At the r2SCAN meta-GGA level, LuPtIn (space group #189) (r2SCAN-relaxed structure) shows an areal ballistic conductance for transport normal to the (0001) plane of 0.634 ×10¹⁵ S/m², an areal ballistic conductance for transport normal to the (10-10) plane of 0.368 ×10¹⁵ S/m², an areal ballistic conductance for transport normal to the (11-20) plane of 0.376 ×10¹⁵ S/m² and an areal ballistic conductance for transport normal to the (10-11) plane of 0.622 ×10¹⁵ S/m².
According to LAK, CaPdAl (space group #57) (structure optimized with r2SCAN, axes chosen so that b > a > c) has an areal ballistic conductance for transport normal to the (001) plane of 0.358 ×10¹⁵ S/m², an areal ballistic conductance for transport normal to the (100) plane of 0.201 ×10¹⁵ S/m², an areal ballistic conductance for transport normal to the (010) plane of 0.444 ×10¹⁵ S/m², an areal ballistic conductance for transport normal to the (110) plane of 0.328 ×10¹⁵ S/m², an areal ballistic conductance for transport normal to the (101) plane of 0.293 ×10¹⁵ S/m² and an areal ballistic conductance for transport normal to the (011) plane of 0.383 ×10¹⁵ S/m².
According to r2SCAN meta-GGA, BiPtSe (space group #198) (r2SCAN-relaxed structure) has an areal ballistic conductance for transport normal to the (001) plane of 0.367 ×10¹⁵ S/m², an areal ballistic conductance for transport normal to the (110) plane of 0.341 ×10¹⁵ S/m² and an areal ballistic conductance for transport normal to the (111) plane of 0.350 ×10¹⁵ S/m².
At the r2SCAN meta-GGA level, LuPt (space group #62) (crystal structure from r²SCAN, cell edges b, c, a in order of increasing length) shows an areal ballistic conductance for transport normal to the (111) plane of 0.504 ×10¹⁵ S/m².
According to DFT (PBEsol), La2Ni2Zn (space group #71) (relaxed using the r2SCAN functional, a the shortest axis and c the longest) has an areal ballistic conductance for transport normal to the (001) plane of 0.385 ×10¹⁵ S/m², an areal ballistic conductance for transport normal to the (100) plane of 0.558 ×10¹⁵ S/m², an areal ballistic conductance for transport normal to the (010) plane of 0.518 ×10¹⁵ S/m², an areal ballistic conductance for transport normal to the (110) plane of 0.534 ×10¹⁵ S/m², an areal ballistic conductance for transport normal to the (101) plane of 0.531 ×10¹⁵ S/m² and an areal ballistic conductance for transport normal to the (011) plane of 0.498 ×10¹⁵ S/m².
At the HSE06 hybrid DFT level, LuSi (space group #63) (structure optimized with r2SCAN, axes chosen so that b > a > c) shows an areal ballistic conductance for transport normal to the (001) plane of 0.765 ×10¹⁵ S/m², an areal ballistic conductance for transport normal to the (100) plane of 0.228 ×10¹⁵ S/m², an areal ballistic conductance for transport normal to the (010) plane of 0.301 ×10¹⁵ S/m², an areal ballistic conductance for transport normal to the (110) plane of 0.244 ×10¹⁵ S/m², an areal ballistic conductance for transport normal to the (101) plane of 0.589 ×10¹⁵ S/m² and an areal ballistic conductance for transport normal to the (011) plane of 0.722 ×10¹⁵ S/m².
According to DFT (PBEsol), InTaSe2 (space group #187) (r2SCAN-relaxed structure) (remark: the lattice has imaginary phonons at 295 K in one or more functionals) has an areal ballistic conductance for transport normal to the (0001) plane of 0.232 ×10¹⁵ S/m², an areal ballistic conductance for transport normal to the (10-10) plane of 0.335 ×10¹⁵ S/m², an areal ballistic conductance for transport normal to the (11-20) plane of 0.335 ×10¹⁵ S/m² and an areal ballistic conductance for transport normal to the (10-11) plane of 0.342 ×10¹⁵ S/m².
According to r2SCAN meta-GGA, ScRuSi (space group #62) (DFT-r2SCAN optimised structure, b0 < a0 < c0) has an areal ballistic conductance for transport normal to the (001) plane of 0.543 ×10¹⁵ S/m², an areal ballistic conductance for transport normal to the (100) plane of 0.389 ×10¹⁵ S/m², an areal ballistic conductance for transport normal to the (010) plane of 0.668 ×10¹⁵ S/m², an areal ballistic conductance for transport normal to the (110) plane of 0.601 ×10¹⁵ S/m², an areal ballistic conductance for transport normal to the (101) plane of 0.483 ×10¹⁵ S/m² and an areal ballistic conductance for transport normal to the (011) plane of 0.656 ×10¹⁵ S/m².
At the HSE06 hybrid DFT level, Mo2C (space group #60) (r2SCAN-relaxed structure, a < c < b) shows an areal ballistic conductance for transport normal to the (001) plane of 0.734 ×10¹⁵ S/m², an areal ballistic conductance for transport normal to the (100) plane of 0.724 ×10¹⁵ S/m², an areal ballistic conductance for transport normal to the (010) plane of 0.572 ×10¹⁵ S/m², an areal ballistic conductance for transport normal to the (110) plane of 0.692 ×10¹⁵ S/m², an areal ballistic conductance for transport normal to the (101) plane of 0.745 ×10¹⁵ S/m² and an areal ballistic conductance for transport normal to the (011) plane of 0.682 ×10¹⁵ S/m².
At the r2SCAN meta-GGA level, Lu3Ru (space group #62) (structure optimized with r2SCAN, axes chosen so that b > a > c) shows an areal ballistic conductance for transport normal to the (001) plane of 0.189 ×10¹⁵ S/m², an areal ballistic conductance for transport normal to the (100) plane of 0.164 ×10¹⁵ S/m², an areal ballistic conductance for transport normal to the (010) plane of 0.246 ×10¹⁵ S/m², an areal ballistic conductance for transport normal to the (110) plane of 0.197 ×10¹⁵ S/m², an areal ballistic conductance for transport normal to the (101) plane of 0.182 ×10¹⁵ S/m² and an areal ballistic conductance for transport normal to the (011) plane of 0.203 ×10¹⁵ S/m².
At the LAK level, RhB (space group #194) (remark: not checked against measurements) shows an areal ballistic conductance for transport normal to the (0001) plane of 0.479 ×10¹⁵ S/m², an areal ballistic conductance for transport normal to the (10-10) plane of 0.341 ×10¹⁵ S/m², an areal ballistic conductance for transport normal to the (11-20) plane of 0.348 ×10¹⁵ S/m², an areal ballistic conductance for transport normal to the (10-11) plane of 0.409 ×10¹⁵ S/m² and a ballistic conductance per area, mean over all planes of 0.402 ×10¹⁵ S/m².
According to LAK, ScFeB4 (space group #55) (structure optimized with r2SCAN, axes chosen so that b > a > c) has an areal ballistic conductance for transport normal to the (001) plane of 0.259 ×10¹⁵ S/m², an areal ballistic conductance for transport normal to the (100) plane of 0.277 ×10¹⁵ S/m², an areal ballistic conductance for transport normal to the (010) plane of 0.299 ×10¹⁵ S/m², an areal ballistic conductance for transport normal to the (110) plane of 0.285 ×10¹⁵ S/m², an areal ballistic conductance for transport normal to the (101) plane of 0.266 ×10¹⁵ S/m² and an areal ballistic conductance for transport normal to the (011) plane of 0.262 ×10¹⁵ S/m².
According to r2SCAN+SOC, Lu3Cu3Ga8 (space group #71) (relaxed using the r2SCAN functional, a the shortest axis and c the longest) has an areal ballistic conductance for transport normal to the (111) plane of 0.308 ×10¹⁵ S/m².
At the LAK level, LiPd2Tl (space group #139) (r2SCAN-relaxed structure) shows an areal ballistic conductance for transport normal to the (001) plane of 0.830 ×10¹⁵ S/m², an areal ballistic conductance for transport normal to the (100) plane of 0.456 ×10¹⁵ S/m², an areal ballistic conductance for transport normal to the (110) plane of 0.525 ×10¹⁵ S/m², an areal ballistic conductance for transport normal to the (101) plane of 0.579 ×10¹⁵ S/m² and an areal ballistic conductance for transport normal to the (111) plane of 0.554 ×10¹⁵ S/m².
At the DFT (PBEsol) level, Cu3SbS4 (space group Pmn21) (r2SCAN structure, axes c < b < a) (remark: its Fermi surface is small, so slight doping could change this greatly; it has a gap, or nearly one, in some functional, so may be no metal) shows an areal ballistic conductance for transport normal to the (111) plane of 0.0295 ×10¹⁵ S/m².
At the LAK level, RbTe2O6 (space group #227) (r2SCAN-relaxed structure) (remark: its Fermi surface is small, so slight doping could change this greatly) shows an areal ballistic conductance for transport normal to the (001) plane of 0.0431 ×10¹⁵ S/m², an areal ballistic conductance for transport normal to the (110) plane of 0.0476 ×10¹⁵ S/m² and an areal ballistic conductance for transport normal to the (111) plane of 0.0495 ×10¹⁵ S/m².
According to LAK, TaSn2 (space group Fddd) (r2SCAN structure, axes a < b < c) has an areal ballistic conductance for transport normal to the (001) plane of 0.331 ×10¹⁵ S/m², an areal ballistic conductance for transport normal to the (100) plane of 0.397 ×10¹⁵ S/m², an areal ballistic conductance for transport normal to the (010) plane of 0.443 ×10¹⁵ S/m², an areal ballistic conductance for transport normal to the (110) plane of 0.413 ×10¹⁵ S/m², an areal ballistic conductance for transport normal to the (101) plane of 0.390 ×10¹⁵ S/m² and an areal ballistic conductance for transport normal to the (011) plane of 0.436 ×10¹⁵ S/m².
At the LAK level, Ir3Ge7-type Mo3Sb7 (r2SCAN-relaxed structure) shows an areal ballistic conductance for transport normal to the (001) plane of 0.322 ×10¹⁵ S/m², an areal ballistic conductance for transport normal to the (110) plane of 0.335 ×10¹⁵ S/m² and an areal ballistic conductance for transport normal to the (111) plane of 0.339 ×10¹⁵ S/m².
According to HSE06 hybrid DFT, pyrite-type OsO2 (r2SCAN-relaxed structure) has an areal ballistic conductance for transport normal to the (001) plane of 0.454 ×10¹⁵ S/m², an areal ballistic conductance for transport normal to the (110) plane of 0.455 ×10¹⁵ S/m² and an areal ballistic conductance for transport normal to the (111) plane of 0.454 ×10¹⁵ S/m².
At the r2SCAN meta-GGA level, Hf5Sn3 (space group #193) (r2SCAN-relaxed structure) shows an areal ballistic conductance for transport normal to the (0001) plane of 0.353 ×10¹⁵ S/m², an areal ballistic conductance for transport normal to the (10-10) plane of 0.224 ×10¹⁵ S/m², an areal ballistic conductance for transport normal to the (11-20) plane of 0.222 ×10¹⁵ S/m² and an areal ballistic conductance for transport normal to the (10-11) plane of 0.318 ×10¹⁵ S/m².
According to HSE06 hybrid DFT, MgIn3 (space group #221) (remark: not checked against measurements) has an areal ballistic conductance for transport normal to the (001) plane of 0.789 ×10¹⁵ S/m², an areal ballistic conductance for transport normal to the (110) plane of 0.802 ×10¹⁵ S/m², an areal ballistic conductance for transport normal to the (111) plane of 0.785 ×10¹⁵ S/m² and a ballistic conductance per area, mean over all planes of 0.794 ×10¹⁵ S/m².
According to r2SCAN meta-GGA, ScPdSi (space group #62) (DFT-r2SCAN optimised structure, b0 < a0 < c0) has an areal ballistic conductance for transport normal to the (001) plane of 0.280 ×10¹⁵ S/m², an areal ballistic conductance for transport normal to the (100) plane of 0.306 ×10¹⁵ S/m², an areal ballistic conductance for transport normal to the (010) plane of 0.613 ×10¹⁵ S/m², an areal ballistic conductance for transport normal to the (110) plane of 0.537 ×10¹⁵ S/m², an areal ballistic conductance for transport normal to the (101) plane of 0.313 ×10¹⁵ S/m² and an areal ballistic conductance for transport normal to the (011) plane of 0.556 ×10¹⁵ S/m².
According to DFT (PBEsol), Ca3Hg2 (space group #127) (r2SCAN-relaxed structure) has an areal ballistic conductance for transport normal to the (001) plane of 0.435 ×10¹⁵ S/m², an areal ballistic conductance for transport normal to the (100) plane of 0.397 ×10¹⁵ S/m², an areal ballistic conductance for transport normal to the (110) plane of 0.412 ×10¹⁵ S/m², an areal ballistic conductance for transport normal to the (101) plane of 0.461 ×10¹⁵ S/m² and an areal ballistic conductance for transport normal to the (111) plane of 0.471 ×10¹⁵ S/m².
At the LAK level, Y3AlC3 (space group #51) (DFT-r2SCAN optimised structure, b0 < a0 < c0) (remark: without dispersion, so weakly bound layers or chains may lie too far apart) shows an areal ballistic conductance for transport normal to the (001) plane of 0.197 ×10¹⁵ S/m², an areal ballistic conductance for transport normal to the (100) plane of 0.310 ×10¹⁵ S/m², an areal ballistic conductance for transport normal to the (010) plane of 0.314 ×10¹⁵ S/m², an areal ballistic conductance for transport normal to the (110) plane of 0.352 ×10¹⁵ S/m², an areal ballistic conductance for transport normal to the (101) plane of 0.294 ×10¹⁵ S/m² and an areal ballistic conductance for transport normal to the (011) plane of 0.306 ×10¹⁵ S/m².
At the LAK level, LuNiBC (space group P4/nmm) (r2SCAN structure) shows an areal ballistic conductance for transport normal to the (001) plane of 0.333 ×10¹⁵ S/m², an areal ballistic conductance for transport normal to the (100) plane of 0.278 ×10¹⁵ S/m², an areal ballistic conductance for transport normal to the (110) plane of 0.303 ×10¹⁵ S/m², an areal ballistic conductance for transport normal to the (101) plane of 0.295 ×10¹⁵ S/m² and an areal ballistic conductance for transport normal to the (111) plane of 0.307 ×10¹⁵ S/m².
At the r2SCAN meta-GGA level, AuTl2 (space group #140) (r2SCAN-relaxed structure) shows an areal ballistic conductance for transport normal to the (001) plane of 0.403 ×10¹⁵ S/m², an areal ballistic conductance for transport normal to the (100) plane of 0.456 ×10¹⁵ S/m², an areal ballistic conductance for transport normal to the (110) plane of 0.459 ×10¹⁵ S/m², an areal ballistic conductance for transport normal to the (101) plane of 0.414 ×10¹⁵ S/m² and an areal ballistic conductance for transport normal to the (111) plane of 0.427 ×10¹⁵ S/m².
At the r2SCAN meta-GGA level, CaZnSn (space group #186) (r2SCAN-relaxed structure) shows an areal ballistic conductance for transport normal to the (0001) plane of 0.0541 ×10¹⁵ S/m², an areal ballistic conductance for transport normal to the (10-10) plane of 0.0800 ×10¹⁵ S/m², an areal ballistic conductance for transport normal to the (11-20) plane of 0.0810 ×10¹⁵ S/m² and an areal ballistic conductance for transport normal to the (10-11) plane of 0.0753 ×10¹⁵ S/m².
According to r2SCAN+SOC, TaPd (space group P4/nmm) (r2SCAN structure) has an areal ballistic conductance for transport normal to the (001) plane of 0.433 ×10¹⁵ S/m², an areal ballistic conductance for transport normal to the (100) plane of 0.721 ×10¹⁵ S/m², an areal ballistic conductance for transport normal to the (110) plane of 0.688 ×10¹⁵ S/m², an areal ballistic conductance for transport normal to the (101) plane of 0.662 ×10¹⁵ S/m² and an areal ballistic conductance for transport normal to the (111) plane of 0.667 ×10¹⁵ S/m².
According to r2SCAN meta-GGA, Li3Au (space group #225) (r2SCAN-relaxed structure) (remark: the lattice has imaginary phonons at 295 K in one or more functionals) has an areal ballistic conductance for transport normal to the (001) plane of 0.631 ×10¹⁵ S/m², an areal ballistic conductance for transport normal to the (110) plane of 0.572 ×10¹⁵ S/m² and an areal ballistic conductance for transport normal to the (111) plane of 0.610 ×10¹⁵ S/m².
According to HSE06 hybrid DFT, Lu3TlC (space group #221) (r2SCAN-relaxed structure) (remark: its Fermi surface is small, so slight doping could change this greatly) has an areal ballistic conductance for transport normal to the (001) plane of 0.0401 ×10¹⁵ S/m², an areal ballistic conductance for transport normal to the (110) plane of 0.0366 ×10¹⁵ S/m² and an areal ballistic conductance for transport normal to the (111) plane of 0.0373 ×10¹⁵ S/m².
According to r2SCAN meta-GGA, ZrNiSi (space group Pnma) (r2SCAN structure, axes b < a < c) has an areal ballistic conductance for transport normal to the (111) plane of 0.0875 ×10¹⁵ S/m².
At the DFT (PBEsol) level, h-Al2Ti (r2SCAN-relaxed structure, a < c < b) shows an areal ballistic conductance for transport normal to the (001) plane of 0.332 ×10¹⁵ S/m², an areal ballistic conductance for transport normal to the (100) plane of 0.476 ×10¹⁵ S/m², an areal ballistic conductance for transport normal to the (010) plane of 0.395 ×10¹⁵ S/m², an areal ballistic conductance for transport normal to the (110) plane of 0.462 ×10¹⁵ S/m², an areal ballistic conductance for transport normal to the (101) plane of 0.428 ×10¹⁵ S/m² and an areal ballistic conductance for transport normal to the (011) plane of 0.338 ×10¹⁵ S/m².